Calculated properties

gas-phase dissociative electron attachment e⁻ + GaH3(PMe3) → GaH3⁻ + PMe3 by PBE0-D3(BJ)//ωB97X-D3(BJ) (remark: not checked against measurements) -> 0 K thermochemical limit for the reaction 0.75 eV
ZnCl2 [P42/nmc] by rev-vdW-DF2 (remark: has imaginary modes) -> energy above this structure for a polymorph in space group Pna21 0.005 eV/atom, energy above this structure for a polymorph in space group I-42d 0.002 eV/atom
CH2C(CH)NCH on the Si-terminated (111) surface of CoSi2 by rev-vdW-DF2 -> Bader net charge Q_ads -1.90 e, adsorption-induced work function shift Δφ for a surface area of 1.12 nm² per adsorbate -0.29 eV, harmonic ν_max of the adsorbate 3045 1/cm
zinc blende AlN co-doped with 25% Zn and 25% Ti on the cation sites, stress-free, one quasi-random Al24Zn12Ti12N48 cell by LDA (remark: not checked against measurements) -> a-axis lattice constant 4.433 Å
gaseous CHBr, name: bromomethylene by ωB97M-V//ωB97X-D3(BJ) (remark: not checked against measurements; a ground state's spin is unsure) -> vertical electron affinity (VEA) 1.13 eV, adiabatic electron affinity 1.42 eV
gas-phase reaction W(CO)5(thf) → W(CO)5 + THF, thf: tetrahydrofuran by r2SCAN-D4//PBE0-D3(BJ) (remark: this method missed its lab check) -> enthalpy of bond dissociation at 298 K 121.0 kJ mol⁻¹
reaction Ti(C6H6)2* → Ti(cyclo[CCHCHCHCHCH])(C6H6)* + H* on Si-terminated C54-TiSi2(111) precovered with 15.4 Si per nm², 1.82 nm² cell by r2SCAN+rVV10//rev-vdW-DF2 (remark: the same calculation in rev-vdW-DF2 missed its lab check on clean surfaces' barriers; the surface itself rearranges; the barrier may be too high, as the path starts above the reactants' lowest state; the layer is metastable; the barrier may be too low, as DFT didn't follow the whole path) -> intrinsic activation energy of the surface step, from the adsorbed reactant 0.77 eV
alpha-quartz SiO2 [P3221], C on Si's site next to interstitial H, charge 0, spin 1/2, about C1 symmetry, nucleus: O with 1 C at 1.33 Å and 1 Si at 1.60 Å, 1.33 Å from the atom with the most spin by HSE06 (remark: this charge is never the stable one) -> ¹⁷O isotropic hyperfine coupling constant -58.2 MHz, anisotropic part b of the ¹⁷O hyperfine interaction (A∥ = a_iso + 2b) -15.4 MHz, ¹⁷O nuclear quadrupole coupling e²Qq/h -10.3 MHz, asymmetry parameter η 0.16, atomic spin population (Voronoi partitioning) 0.091 electrons, s contribution to the site's PAW-sphere spin magnetisation 0.006 electrons
gas-phase dissociative electron attachment e⁻ + BMe2(OCH2CF3) → BMe(OCH2CF3) + CH3⁻ by B2GP-PLYP-D3(BJ)//ωB97X-D3(BJ) (remark: not checked against measurements) -> 0 K thermochemical limit for the reaction 4.38 eV
strontium titanium oxide (SrTiO3) [Pm-3m], cubic perovskite structure, in tension along [110], other stresses relaxed by PBEsol (remark: in r2SCAN the structure is unstable, or nearly so, even before it's strained) -> Cauchy stress at 15% tensile strain 33.5 GPa, Cauchy stress at 17.5% tensile strain 37.5 GPa, Cauchy stress at 20% tensile strain 41.0 GPa, Cauchy stress at 22.5% tensile strain 44.1 GPa, Cauchy stress at 25% tensile strain 46.8 GPa, Cauchy stress at 27.5% tensile strain 49.1 GPa
diamond-cubic Ge [Fd-3m], Fe on Ge's site, net spin 2 μB at charge 0 and 3 μB at charge -1, in a metastable form at charge -1 by DD-r2SCAN (remark: the spin is unsure; may be a broken-symmetry spin state; depends on the cell's size) -> generalised configuration coordinate offset ΔQ between the 0 and -1 charge states 2.12 amu^½ Å, largest single-atom relaxation between charge states 0 and -1 0.07 Å
tantalum monocarbide (TaC) [Fm-3m], F at an interstitial site (F_{i}), F takes a site of C and pushes that atom out, under 1 bar each of HF and H2, if no compound forms by r2SCAN (remark: not checked against measurements) -> log₁₀ ceq (dissolved F atoms per host atom, T = 100 °C) -75.5, log₁₀ ceq (dissolved F atoms per host atom, T = 400 °C) -43.4, log₁₀ ceq (dissolved F atoms per host atom, T = 800 °C) -28.4
gas-phase reaction Ca(OEt)2 → Ca(OH)(OEt) + C2H4 by ωB97M(2)//PBE0-D3(BJ) (remark: not checked against measurements) -> single-step enthalpy barrier at 298 K 264.9 kJ mol⁻¹
InGaZnO4 (amorphous, quench rate = 270 K/ps), In atom (bonded to 6 O; 3.52 Å from the defect) at an O vacancy (charge 0; the missing O was bonded to 1 In and 2 Ga; nearest metals Ga at 1.7 Å, In at 2.0 Å, Ga at 2.1 Å, Ga at 3.0 Å and Zn at 3.3 Å) by LAK on r2SCAN geometries (remark: such values missed their lab check, which had only other elements; a learned potential made the glass) -> ¹¹⁵In NMR quadrupolar coupling parameter C_Q 139 MHz
amorphous ternary oxide containing indium and zinc in a mole ratio of 1 to 5, O atom (neighbours Zn at 1.99 Å (which has 4 O), Zn at 2.01 Å (3 O), Zn at 2.05 Å (4 O), In at 2.12 Å (5 O); 2.96 Å from the defect) at an O vacancy holding one H (charge -1; as H on metal; the missing O was bonded to 4 Zn; nearest metals Zn at 1.8 Å, Zn at 1.9 Å, Zn at 2.1 Å, Zn at 2.7 Å and Zn at 3.1 Å) by r2SCAN ΔSCF (remark: not checked against measurements; a learned potential made the glass; it may ionize in a larger cell; metals trap two of the electrons, and in HSE06 such forms are almost never as stable as charge +1; without the cell's charged background, about 0.2 eV higher per unit of positive charge) -> O 1s XPS binding energy shift vs. the mean over O atoms in the defect-free film -0.11 eV
4H-SiC [P63mc], interstitial Li, 4H polytype, charge +1, no free-carrier scattering, 1e20 defects/cm³ by r2SCAN + T-matrix and Boltzmann transport (remark: this method missed its lab check on dopants that give free carriers; the defect's scattering is probably a little low) -> avg. phonon-defect relaxation rate 1/τ_def (f = 2 THz) 0.038 ns⁻¹, avg. phonon-defect relaxation rate 1/τ_def (f = 3 THz) 0.18 ns⁻¹, avg. phonon-defect relaxation rate 1/τ_def (f = 4 THz) 0.56 ns⁻¹, avg. phonon-defect relaxation rate 1/τ_def (f = 6 THz) 3.0 ns⁻¹, avg. phonon-defect relaxation rate 1/τ_def (f = 8 THz) 17 ns⁻¹, avg. phonon-defect relaxation rate 1/τ_def (f = 12 THz) 63 ns⁻¹
Cl–Si bond scission of SiCl* to Cl* + Si* over W(110) by r2SCAN+rVV10//rev-vdW-DF2 (remark: the same calculation in rev-vdW-DF2 missed its lab check; the saddle is mainly another motion than the bond's breaking) -> intrinsic activation energy of the surface step, from the adsorbed reactant 0.46 eV
aluminium nitride (AlN) [P63mc], periodically ordered alloy containing 1 S_N per 8 N lattice sites, wurtzite structure, neutral Al8N7S cell of symmetry P3m1, in shear on (10-10) along [-12-10], other stresses relaxed by r2SCAN (remark: run without spin, though a magnetic state lies lower at the highest stress) -> ε⊥ (normal to the slip plane) at shear strain γ = 1.4% 0.0 %, ε⊥ (normal to the slip plane) at shear strain γ = 3.5% 0.1 %, ε⊥ (normal to the slip plane) at shear strain γ = 7% 0.4 %, ε⊥ (normal to the slip plane) at shear strain γ = 10.5% 0.9 %, ε⊥ (normal to the slip plane) at shear strain γ = 14% 1.5 %, ε⊥ (normal to the slip plane) at shear strain γ = 17.5% 2.2 %
gaseous MgC11H21NO3 in the saturated vapor over solid Mg2(dmamp)2(acac)2, molecular crystal, space group P-1, 1 formula unit per primitive cell by r2SCAN-D4//rev-vdW-DF2 (remark: the same calculation in rev-vdW-DF2 missed its lab check on differences between like compounds; melting and decomposition are ignored; this method overstates metal-organics' vapor pressures, on average over tenfold) -> mole fraction x at the 1 Torr vapor-pressure temperature 5.9e-10
gallium(III) nitride (GaN), substitutional Pt impurity at the Ga site (Pt_{Ga}) by DD-RSH-CAM (remark: spin-orbit coupling matters here, and is left out; less sure for a partly filled d or f shell; a charge may not be stable) -> transition level ε(2+/3+) measured from the VBM 0.16 eV, transition level ε(2+/3+) measured down from the CBM 3.48 eV, transition level ε(2-/-) measured from the VBM 3.48 eV, transition level ε(2-/-) measured down from the CBM 0.16 eV
Sc-substituted polar orthorhombic ZrO2 with Sc on 6.25% of cation sites and 1.56% of the O sites vacant to compensate it, (111) film at +2% biaxial strain, one quasi-random Zr30Sc2O63 cell by r2SCAN (remark: not checked against measurements) -> average clamped static dielectric constant 29.7, low-frequency dielectric constant along the growth direction at constant strain 28.4, orientationally averaged ε∞ 4.96, static relative permittivity εr along the long axis a at constant strain 22.5, static relative permittivity εr along the b axis at constant strain 31.2, static dielectric tensor component ε33 at fixed strain, with 3 along the polar axis c 35.5
freestanding (101)-oriented Hf0.5Zr0.5O2 thin film 5 cation layers thick, cut from the ferroelectric orthorhombic Pca2_1 phase, polar axis c, Hf and Zr in alternate planes, bare by r2SCAN+rVV10 (remark: not checked against measurements; it may have no barrier to the lower form; only metastable) -> effective coordination number (ECN) in cation layer 1, counting from the positively polarised face 5.2, effective coordination number (ECN) in cation layer 2, counting from the positively polarised face 6.5, effective coordination number (ECN) in cation layer 3, counting from the positively polarised face 6.8, effective coordination number (ECN) in cation layer 4, counting from the positively polarised face 6.1, effective coordination number (ECN) in cation layer 5, counting from the positively polarised face 4.7
zincblende Si0.5Ge0.5, substitutional Cu impurity at the Si site (Cu_{Si}), an ordered alloy, charge -2, spin 1/2, about Cs symmetry, nucleus: Cu with 4 Ge at 2.32 to 2.36 Å, part of the defect, 2.36 Å from the atom with the most spin by PBEsol on HSE06 geometries (remark: transition-metal guests' couplings missed their lab check; much of the isotropic part may be the PAW potential's error; the orbital term is left out, and may be large) -> ⁶³Cu isotropic hyperfine constant -9.71 MHz
hydroxylated β-Ga2O3(010) (5.8 terminal and 5.8 bridging OH/nm²) after adsorption of 4.4 HCl/nm², 1.37 nm² cell by r2SCAN+rVV10 (remark: from a provisional projection) -> ICOHP(Cl-Ga), mean for added Cl bonded to 1 Ga -4.60 eV, average Cl–Ga ICOBI of added Cl atoms coordinated to 1 Ga 0.54